Computed values

r2SCAN+rVV10 predicts that the reaction RuO3(OH)* + H2 → (RuO3(OH)·H2)* (with its H-H bond parted) on hydroxylated monoclinic ZrO2(-111), with 4.5 bridging OH per nm², carrying the product of O-H* + RuO4 → O-RuO3(OH)* (1.33 nm² cell) (remark: not checked against measurements) has a ΔE‡ (from the adsorbed state) of 0.17 eV, a transition-state energy referenced to the reactants at infinite separation of 0.06 eV and a ΔE_rxn (separated reactants → adsorbed products) of -3.28 eV.